With r²SCAN+SOC, we obtain for VSn3Se8 (P-3m1) (-2.25% biaxial strain in the (0001) plane) a net moment of 0.09 μB/atom.
Calculations on NiPd3InSn (P3m1) with r²SCAN yield a volume of 16.1 Å³/atom.
Calculations on Ta2NbWSe8 (Pmm2) (+4.5% biaxial strain in the (010) plane) with r²SCAN+rVV10 yield a lattice constant a of 3.573 Å, a lattice constant b of 12.79 Å, a lattice constant c of 6.210 Å, a density of 7.436 g/cm³, a mean distance to the nearest neighbour of 2.604 Å and a shortest distance from Ta to its first shell of neighbours of 2.593 Å.
Calculations on CoMgO2 (P4/mmm, tetragonal) with r²SCAN (remark: not the ground state) yield a density of 5.136 g/cm³, a mean distance to the nearest neighbour of 2.086 Å, a lattice constant a of 2.951 Å, a lattice constant c of 4.280 Å and a mean distance from the Co site to its 4 nearest neighbours of 2.086 Å.